Calculated properties

crystal  case  functional  remark  E_sol (ref. bulk Zr) [eV]
an extra Zr atom in amorphous TiN  relaxed from the largest voids, mean over sites  PBEsol on r2SCAN geometries  not checked against measurements; a learned potential made the glass; the glass settled further at some sites  -1.75